First-principles data

compound & symmetry & system & functional & result \\
\hline
Mo2N & I41/amd & interstitial Na & r²SCAN & net Bader charge of sodium 0.73 e; atomic magnetic moment of sodium 0 Bohr magnetons; trace of the relaxation volume tensor 19.3 Å³; closest Na-N contact 2.31 Å; closest Na-Mo contact 2.31 Å \\
magnesia & - & pair made of a sodium substitutional on magnesium and a scandium substitutional on magnesium, charge 0, atom: Na with 6 O at 2.19 to 2.24 Å, part of the defect & r²SCAN & ground-state Bader charge of Na 0.82 e \\